{"compound": "Fe6P2H", "space_group": "Fm-3m, No. 225", "method": "r2SCAN", "strain at the best simple match to hexagonal BN(0001) that keeps its symmetry [%]": 3.1}
{"compound": "Co8N", "space_group": "Fm-3m, No. 225", "method": "r2SCAN", "strain at the best simple match to hexagonal BN(0001) that keeps its symmetry [%]": 1.4}